Computed values

DFT (LDA) predicts that wurtzite AlN alloyed with Y at 8.33% of the cation sites ((0001) film, biaxial strain ε = -1%, one Al44Y4N48 quasirandom cell, lowest-lying unconstrained +P to −P path found, 48 f.u.) (remark: not checked against measurements) has a switching barrier of 77.2 meV per formula unit.
r2SCAN+rVV10 predicts that polar orthorhombic (Pca21) Hf0.5Zr0.5O2 with Be on 3.12% of the cation sites and compensating vacancies on 1.56% of the O sites ((001) film at -2% biaxial strain, one quasi-random Zr16Hf15BeO63 cell, uniform polarization reversal with the polar and spacer layers swapping roles) (remark: not checked against measurements) has a switching barrier of 57.9 meV per formula unit, an energy of the reversed state relative to the start, with the dopants left in place of 13.1 meV per formula unit and a spontaneous polarization (half the charge switched along c) of 53.6 μC/cm².
DFT (r2SCAN) predicts that S-substituted polar orthorhombic Hf0.5Zr0.5O2 (Pca2_1) with S on 6.25% of the anion sites (unstressed, one Hf16Zr16O60S4 SQS, +P to −P along the lowest unconstrained path located, 32 f.u. switched) (remark: not checked against measurements; the path passes a structure below both polar states) has a switching barrier of 20.7 meV per formula unit.
DFT (r2SCAN) gives the polar Pca2₁ phase of HfO2 with 6.25 cat.% Ti (Hf30Ti2O64 SQS (one configuration), (001) film strained biaxially by 0%, collective polarization reversal, anions crossing the cation planes, Pbcm-mediated) (remark: not checked against measurements) a switching barrier of 169.5 meV per formula unit, an energy of the reversed state relative to the start, with the dopants left in place of 0.1 meV per formula unit and a spontaneous polarization (half the charge switched along c) of 70.8 μC/cm².
DFT (LDA) gives wz-AlN:Ca,Si with 16.7% Ca and 16.7% Si as percentages of all cation sites ((0001) film, biaxial strain ε = +1%, one Al32Ca8Si8N48 quasirandom cell, lowest-lying unconstrained +P to −P path found, 48 f.u.) (remark: not checked against measurements) a switching barrier of 63.6 meV per formula unit.
DFT (LDA) predicts that polar o-Hf0.5Zr0.5O2 with 3.12% of the cations replaced by Sr and 1.56% of the O sites left vacant as compensation ((001) thin film, in-plane biaxial strain -3%, one Zr16Hf15SrO63 quasirandom supercell, homogeneous ferroelectric switching along the polar/spacer layer-exchange path) (remark: not checked against measurements) has a switching barrier of 59.1 meV per formula unit, an energy of the reversed state relative to the start, with the dopants left in place of 30.8 meV per formula unit and a spontaneous polarization (half the charge switched along c) of 59.2 μC/cm².
HSE06 on r2SCAN+rVV10 geometries predicts that Se-substituted polar orthorhombic Hf0.5Zr0.5O2 (Pca2_1) with Se on 1.56% of the anion sites (unstressed, one Hf16Zr16O63Se SQS, +P to −P along the lowest unconstrained path located, 32 f.u. switched) (remark: not checked against measurements) has a switching barrier of 49.9 meV per formula unit.
DFT (LDA) predicts that wurtzite GaN with Be on 4.17% of the cation sites and Zr on 4.17% of the cation sites (stress-free, one quasi-random Ga44Be2Zr2N48 cell, lowest unconstrained path found for polarization reversal in 48 formula units) (remark: not checked against measurements) has a switching barrier of 113.7 meV per formula unit.